Task: estimate the r2SCAN+rVV10 result for BInS3 [No. 9].
Answer: calculated band-gap energy 2.16 eV

Q: What does HSE give for BaLaS4Ti [No. 129]?
A: The calculated band-gap energy is 1.41 eV.

Task: estimate the HSE result for Cs8Pb3Sn2S4 [P1].
Answer: calculated band-gap energy 1.28 eV

Task: estimate the HSE result for K6OSe2 [No. 64].
Answer: calculated band-gap energy 2.26 eV

Q: What does r²SCAN give for CaFeN2 [No. 122]?
A: The calculated band-gap energy is 0.00 eV.

Q: What does r²SCAN give for Cu3Ga5N4V12 [No. 146]?
A: The calculated band-gap energy is 0.00 eV.

Task: estimate the r2SCAN+U result for AgF14Fe4 [No. 14].
Answer: calculated band-gap energy 0.69 eV

Task: estimate the r2SCAN+rVV10 result for La2P4Zn3 [No. 194].
Answer: calculated band-gap energy 0.00 eV

Q: What does HSE give for Ge2RbTe3Tl [No. 198]?
A: The calculated band-gap energy is 1.70 eV.

Q: What does r2SCAN+rVV10 give for Au2Se [I41/amd] (no spin)?
A: The calculated band-gap energy is 0.00 eV.

Q: What does HSE06+D3 give for Bi2Cu2Se5 [No. 166]?
A: The calculated band-gap energy is 0.00 eV.

Q: What does G0W0 from HSE06 with spin-orbit coupling give for Sr2Bi2O7 [Imma] (start: HSE06)?
A: The calculated band-gap energy is 2.32 eV.